DFT results

Crystal, Case, Theory, Remark, "Log10 of the rate of crossing the barrier in s⁻¹ (from the gas at 1 Torr, per free site, 100 °C)", "Log10 of the rate of crossing the barrier in s⁻¹ (from the gas at 1 Torr, per free site, 200 °C)", "Log10 of the rate of crossing the barrier in s⁻¹ (from the gas at 1 Torr, per free site, 300 °C)", "Log10 of the rate of crossing the barrier in s⁻¹ (from the gas at 1 Torr, per free site, 400 °C)"
"SiO2(101) (α-cristobalite, 4.9 single silanols/nm²)", "reaction O-Ta(NMe2)4* + H2 → O-TaH(NMe2)3* + HNMe2 (co-reactant's ligand exchange; following O-H* + Ta(NMe2)5 → O-Ta(NMe2)4* + HNMe2; the grafted Ta is bonded to one O of the surface), 1.63 nm² cell", transition-state theory on HSE06-D3(BJ)//r²SCAN+rVV10, r2SCAN+rVV10 missed its lab check on barriers, -8.7, -6.1, -4.4, -3.2